formula  symmetry  case  method  volume [Å³ per atom]
Bi3S4  R-3m  -  optB88-vdW  26.7
CoGe  P63/mmc  -  MS2  13.2
SnHg4S5  P3m1  -  PET-OMAD-S (machine-learned potential)  26.6
BiTlF6  Fm-3m  -1.2% uniaxial strain along [001]  PBEsol  21.2